## metathesis reaction TaI5 + SiH2Cl2 → TaHI4 + SiHCl2I in the gas phase
ωB97M-V//ωB97X-D3(BJ) results
remark: not checked against measurements
reaction enthalpy ΔH_r (298 K): 12.9 kJ mol⁻¹
molar Gibbs energy change on reaction at 100 °C and a pressure of 1 bar: 4.9 kJ mol⁻¹
molar Gibbs energy change on reaction at 200 °C and a pressure of 1 bar: 2.4 kJ mol⁻¹
molar Gibbs energy change on reaction at 300 °C and a pressure of 1 bar: -0.1 kJ mol⁻¹
molar Gibbs energy change on reaction at 400 °C and a pressure of 1 bar: -2.8 kJ mol⁻¹

## metathesis reaction MoOCl3 + AlH(CH3)2 → MoH(O)Cl2 + Al(CH3)2Cl in the gas phase
r²SCAN-D4//ωB97X-D3(BJ) results
remark: not checked against measurements
reaction enthalpy ΔH_r (298 K): -77.8 kJ mol⁻¹

## gas-phase oxidative addition Ru(PhEt) + SiH2Cl2 → Ru(SiH2Cl)(PhEt)Cl, PhEt: ethylbenzene
PW6B95-D3(BJ)//ωB97X-D3(BJ) (ωB97X-V for some structures) results
remark: the same calculation in ωB97M-V missed its lab check on transition metals' reaction enthalpies
reaction enthalpy ΔH_r (298 K): -210.7 kJ mol⁻¹

## gas-phase oxidative addition Ru(chd)(CO)2 + H2O → RuH(chd)(OH)(CO)2, chd: 1,3-cyclohexadiene
r²SCAN-D4//ωB97X-D3(BJ) (ωB97X-V for some structures) results
remark: the same calculation in ωB97M-V missed its lab check on transition metals' reaction enthalpies; a species has a lower, rearranged form
reaction enthalpy ΔH_r (298 K): -13.5 kJ mol⁻¹

## gas-phase reaction Hf(CH3)2Cp2 + Si(O)(OSiH3)2 → Hf(OSi(CH3)(OSiH3)2)(CH3)Cp2, second reactant: a molecular model of a silanone, which is an Si=O; surface modeled: silica
PBE0-D3(BJ)//ωB97X-D3(BJ) results
remark: not checked against measurements
reaction enthalpy ΔH_r (298 K): -399.2 kJ mol⁻¹

## gas-phase reaction MoBr5 + SiH4 → MoHBr4 + SiH3Br
ωB97M-V//PBE0-D3(BJ) results
remark: not checked against measurements
ΔrH(298 K): -34.5 kJ mol⁻¹
ΔG_r at 298 K and 1 bar: -40 kJ mol⁻¹
ΔG_r at 500 K and 1 bar: -44 kJ mol⁻¹
ΔG_r at 700 K and 1 bar: -47 kJ mol⁻¹

## exchange reaction Si(CH3)3(N(CH3)2) (g) + SiH2Cl2 (g) → SiCl(CH3)2(N(CH3)2) (g) + SiH2ClCH3 (g)
CCSD(T)//ωB97X-D3(BJ) results
remark: not checked against measurements
reaction enthalpy ΔH_r (298 K): -34.0 kJ mol⁻¹

## gas-phase reaction MoH2(EtCp)2 → MoH2(EtCp) + EtCp
RPBE//PBE0-D3(BJ) results
remark: not checked against measurements; a ground state's spin is unsure
heat of reaction, ΔH, at 298 K: 405.5 kJ mol⁻¹

## gas-phase reaction SnCl3(NHEt) → SnHCl3 + HN=CHMe
ωB97M-V//PBE0-D3(BJ) results
remark: not checked against measurements
ΔrH(298 K): 93.7 kJ mol⁻¹
ΔG_r at 298 K and 1 bar: 45 kJ mol⁻¹
ΔG_r at 500 K and 1 bar: 10 kJ mol⁻¹
ΔG_r at 700 K and 1 bar: -25 kJ mol⁻¹

## the gas-phase reaction Al(CH3CH(CH3)O)(CH3)2 + SiH(OSiH3)3 → AlH(CH3CH(CH3)O)(CH3) + Si(CH3)(OSiH3)3, second reactant: a molecular model of a hydride; surface modeled: silica
PW6B95-D3(BJ)//ωB97X-D3(BJ) results
remark: not checked against measurements
reaction enthalpy ΔH_r (298 K): -13.6 kJ mol⁻¹

## gas-phase reaction CH3N(CH3)CH2C(CH3)O → CH3N(CH2)CH3 + CH3CO
rev-vdW-DF2//PBE0-D3(BJ) results
remark: not checked against measurements
heat of reaction, ΔH, at 298 K: 287.1 kJ mol⁻¹

## gas-phase reaction SiMe3(NC4H8) + HF → SiMe2F(NC4H8) + CH4, NC4H8: pyrrolidino
r²SCAN-D4//PBE0-D3(BJ) results
ΔrH(298 K): -167.0 kJ mol⁻¹

## gas-phase reaction Sc(iBu)3 → ScH(iBu)2 + Me2C=CH2
r²SCAN-D4//PBE0-D3(BJ) results
remark: not checked against measurements
ΔrH(298 K): 106.7 kJ mol⁻¹

## reaction of SiHCl3 with N2H4 to form SiHCl2NHNH2 and HCl in the gas phase
ωB97M-V//ωB97X-D3(BJ) results
reaction enthalpy ΔH_r (298 K): 17.1 kJ mol⁻¹
molar Gibbs energy change on reaction at 100 °C and a pressure of 1 bar: 19.0 kJ mol⁻¹
molar Gibbs energy change on reaction at 200 °C and a pressure of 1 bar: 19.5 kJ mol⁻¹
molar Gibbs energy change on reaction at 300 °C and a pressure of 1 bar: 19.8 kJ mol⁻¹
molar Gibbs energy change on reaction at 400 °C and a pressure of 1 bar: 20.0 kJ mol⁻¹

## gas-phase reaction SnMe3(NHEt) → SnHMe3 + HN=CHMe
PBE0-D3(BJ) results
remark: not checked against measurements
ΔrH(298 K): 92.6 kJ mol⁻¹
ΔS of reaction at T = 298 K and p = 1 bar: 152 J/(mol K)

## gas-phase reaction Zr(NHEt)(NMe2)3 → Zr(NH2)(NMe2)3 + C2H4
ωB97M-V//PBE0-D3(BJ) results
remark: not checked against measurements
ΔrH(298 K): 65.6 kJ mol⁻¹
ΔG_r at 298 K and 1 bar: 15 kJ mol⁻¹
ΔG_r at 500 K and 1 bar: -22 kJ mol⁻¹
ΔG_r at 700 K and 1 bar: -59 kJ mol⁻¹

## gas-phase reaction CH3CH2C(O)CHCHCCH → CH2C(O)CHCHCCH + CH3
CCSD(T)//PBE0-D3(BJ) results
remark: not checked against measurements
heat of reaction, ΔH, at 298 K: 349.6 kJ mol⁻¹

## the gas-phase reaction Ir(CH2CHCHCH2)Cp → Ir(CH2CHCHCH)Cp + H
optB88-vdW//PBE0-D3(BJ) results
remark: not checked against measurements
heat of reaction, ΔH, at 298 K: 398.6 kJ mol⁻¹

## gas-phase reaction Ru(C2H5)Cp(CO)2 + cyclo[CH2SiH2CH2SiH2] → Ru(CH2SiH2CH2SiH2CH2CH3)Cp(CO)2, second reactant: a molecular model of a carbosilane ring of two Si; surface modeled: a low-k organosilicate
r²SCAN-D4//ωB97X-D3(BJ) results
remark: not checked against measurements
reaction enthalpy ΔH_r (298 K): -83.6 kJ mol⁻¹

## gas-phase protolysis MoH2Cp2 + N2H4 → MoH2(NH2NH)Cp + CpH
ωB97M-V//ωB97X-D3(BJ) results
remark: this method missed its lab check on transition metals' reaction enthalpies
reaction enthalpy ΔH_r (298 K): 141.6 kJ mol⁻¹
molar Gibbs energy change on reaction at 100 °C and a pressure of 1 bar: 130.6 kJ mol⁻¹
molar Gibbs energy change on reaction at 200 °C and a pressure of 1 bar: 127.3 kJ mol⁻¹
molar Gibbs energy change on reaction at 300 °C and a pressure of 1 bar: 124.0 kJ mol⁻¹
molar Gibbs energy change on reaction at 400 °C and a pressure of 1 bar: 120.6 kJ mol⁻¹

## gas-phase reaction Se(NMe2)2 + H2O → Se(NMe2)(OH) + HNMe2
ωB97M(2)//PBE0-D3(BJ) results
remark: not checked against measurements
ΔrH(298 K): 27.3 kJ mol⁻¹

## gas-phase ligand exchange Mo(CH2CHCH2)Cp(CO)2 + Al(CH3)3 → Mo(CH2CHCH2)(CH3)(CO)2 + Al(CH3)2Cp
r²SCAN-D4//ωB97X-D3(BJ) results
remark: not checked against measurements
reaction enthalpy ΔH_r (298 K): 200.6 kJ mol⁻¹

## gas-phase reaction SnH3(NMe2) → SnH4 + MeN=CH2
r²SCAN-D4//PBE0-D3(BJ) results
remark: not checked against measurements
ΔrH(298 K): 80.0 kJ mol⁻¹

## gas-phase reaction HfCl4 + SiH3OSiOSiH3 → Hf(SiCl(OSiH3)2)Cl3, second reactant: a molecular model of a twofold Si, which is a silylene; surface modeled: silica
r²SCAN-D4//ωB97X-D3(BJ) results
remark: not checked against measurements
reaction enthalpy ΔH_r (298 K): -49.0 kJ mol⁻¹

## insertion SiH4(g) + GeH2(g) → GeH3SiH3(g)
CCSD(T)//ωB97X-D3(BJ) results
reaction enthalpy ΔH_r (298 K): -176.9 kJ mol⁻¹

## gas-phase reaction Hf(NMe2)3(NEt2) → Hf(NHEt)(NMe2)3 + C2H4
r²SCAN-D4//PBE0-D3(BJ) results
remark: not checked against measurements
ΔrH(298 K): 84.7 kJ mol⁻¹

## the gas-phase reaction SiH3CH2CHCH2 → CH2CCH2 + SiH4
ωB97M-V//PBE0-D3(BJ) results
remark: not checked against measurements
heat of reaction, ΔH, at 298 K: 154.1 kJ mol⁻¹

## the gas-phase reaction Y(OEt)3 + H2O → Y(OH)(OEt)2 + EtOH
ωB97M-V//PBE0-D3(BJ) results
remark: not checked against measurements
ΔrH(298 K): 4.4 kJ mol⁻¹
ΔG_r at 298 K and 1 bar: -2 kJ mol⁻¹
ΔG_r at 500 K and 1 bar: -8 kJ mol⁻¹
ΔG_r at 700 K and 1 bar: -14 kJ mol⁻¹

## gas-phase reaction Pt(CH3)3Cp → Pt(CH3)3 + Cp
ωB97M(2)//PBE0-D3(BJ) results
remark: not checked against measurements; far from the other functionals
heat of reaction, ΔH, at 298 K: 344.0 kJ mol⁻¹

## gas-phase reaction CH3C(CH2)NC(CH3)NCCH2 → CH3C(NH)NCCH2 + CH2CCH2
ωB97M(2)//PBE0-D3(BJ) results
remark: not checked against measurements
heat of reaction, ΔH, at 298 K: 141.5 kJ mol⁻¹

## gas-phase reaction TiCl4 → TiCl3 + Cl
PBE0-D3(BJ) results
heat of reaction, ΔH, at 298 K: 369.1 kJ mol⁻¹
molar reaction entropy at 298 K, 1 bar: 148 J/(mol K)

## gas-phase reaction BiBr3 + H2O → BiBr2(OH) + HBr
ωB97M-V//PBE0-D3(BJ) results
remark: not checked against measurements
ΔrH(298 K): 75.7 kJ mol⁻¹
ΔG_r at 298 K and 1 bar: 72 kJ mol⁻¹
ΔG_r at 500 K and 1 bar: 69 kJ mol⁻¹
ΔG_r at 700 K and 1 bar: 64 kJ mol⁻¹